free-standing β-Ga2O3 (100) slab (C2/m phase) with 6 cation layers, indexed on a 12.2 × 3.0 × 5.8 Å cell, 2×1 cell, with 2 H2O taken up on each face per 35 Å² cell by r2SCAN+rVV10 (remark: not checked against measurements; sensitive to the arrangement of H) => average Bader charge per cation in cation layer 1 from the higher-E_vac surface 1.96 e, average Bader charge per cation in cation layer 2 from the higher-E_vac surface 1.95 e, average Bader charge per cation in cation layer 3 from the higher-E_vac surface 1.96 e, average Bader charge per cation in cation layer 4 from the higher-E_vac surface 1.96 e, average Bader charge per cation in cation layer 5 from the higher-E_vac surface 1.96 e, average Bader charge per cation in cation layer 6 from the higher-E_vac surface 1.94 e
a free-standing (011) film of 3 cation layers cut from monoclinic (P21/c) Hf0.5Zr0.5O2, Hf and Zr in alternate planes, bare by r2SCAN+rVV10 (remark: not checked against measurements) => average Bader charge per cation in cation layer 1 from the higher-E_vac surface 2.59 e, average Bader charge per cation in cation layer 2 from the higher-E_vac surface 2.63 e, average Bader charge per cation in cation layer 3 from the higher-E_vac surface 2.56 e
isolated HfO2(111) slab of 5 cation planes built from the cubic P-43m phase, bare, held to its symmetry by r2SCAN+rVV10 (remark: not checked against measurements; keeps its phase only while its symmetry is held) => average Bader charge per cation in cation layer 1 from the higher-E_vac surface 2.67 e, average Bader charge per cation in cation layer 2 from the higher-E_vac surface 2.69 e, average Bader charge per cation in cation layer 3 from the higher-E_vac surface 2.69 e, average Bader charge per cation in cation layer 4 from the higher-E_vac surface 2.69 e, average Bader charge per cation in cation layer 5 from the higher-E_vac surface 2.67 e
freestanding (101)-oriented nonpolar Pbcn ZrO2 thin film with a thickness of 8 cation layers, indexed on a 5.0 × 5.6 × 5.2 Å cell, with 3 H2O taken up on each face per 41 Å² cell by r2SCAN+rVV10 (remark: not checked against measurements; the Pbcn crystal isn't quite a minimum) => mean Bader charge of the cations in cation layer 1, counted inward from the surface and averaged over the two faces 2.68 e, mean Bader charge of the cations in cation layer 2, counted inward from the surface and averaged over the two faces 2.69 e, mean Bader charge of the cations in cation layer 3, counted inward from the surface and averaged over the two faces 2.68 e, mean Bader charge of the cations in cation layer 4, counted inward from the surface and averaged over the two faces 2.68 e
a free-standing (100) film of 10 cation layers cut from α-PbO2-type (Pbcn) TiO2, indexed on a 4.5 × 5.5 × 4.9 Å cell, bare by r2SCAN+rVV10 (remark: not checked against measurements) => mean Bader charge of the cations in cation layer 1, counted inward from the surface and averaged over the two faces 2.24 e, mean Bader charge of the cations in cation layer 2, counted inward from the surface and averaged over the two faces 2.35 e, mean Bader charge of the cations in cation layer 3, counted inward from the surface and averaged over the two faces 2.35 e, mean Bader charge of the cations in cation layer 4, counted inward from the surface and averaged over the two faces 2.35 e, mean Bader charge of the cations in cation layer 5, counted inward from the surface and averaged over the two faces 2.35 e
free-standing (0001) film of 4 cation layers cut from layered hexagonal (P63/mmc) ZnO, indexed on a 3.4 × 3.4 × 4.4 Å cell, bare by r2SCAN+rVV10 (remark: not checked against measurements) => mean Bader charge of the cations in cation layer 1, counted inward from the surface and averaged over the two faces 1.27 e, mean Bader charge of the cations in cation layer 2, counted inward from the surface and averaged over the two faces 1.29 e